Simulation summary

* Pt10AlGaAs2 (platinum aluminum gallium arsenide) (I4/mmm, #139): DFT-HSE06 lowest optical phonon at the zone centre (negative if imaginary) 24.96 cm⁻¹
* MgBi2O6 (magnesium bismuth oxide) (C2/m, #12): CHGNet 0.3.0+D3(BJ) (machine-learned potential) lowest optical phonon at the zone centre (negative if imaginary) 57.02 cm⁻¹
* intermetallic TiFe2Al (P4/mmm, #123): PET-OMat-S (machine-learned potential) lowest optical phonon at the zone centre (negative if imaginary) 194.0 cm⁻¹
* intermetallic U2Ni3Al (P63/mmc, #194): DFT-PBEsol lowest optical phonon at the zone centre (negative if imaginary) 14.93 cm⁻¹
* MgMoO4 (magnesium molybdenum oxide) (I41/a, #88): PET-MAD-S 1.6 (machine-learned potential) lowest optical phonon at the zone centre (negative if imaginary) 90.33 cm⁻¹
* Be2Zn3S4Te (R3m): PET-OMAD-S (machine-learned potential) lowest optical phonon at the zone centre (negative if imaginary) 47.47 cm⁻¹
* intermetallic Pd2CuSn (P4/mmm, #123), at a pressure of 6 GPa: optB88-vdW lowest optical phonon at the zone centre (negative if imaginary) 89.12 cm⁻¹
* CFN (I4mm, #107): PET-MAD-S 1.6+D3(BJ) (machine-learned potential) lowest optical phonon at the zone centre (negative if imaginary) 125.9 cm⁻¹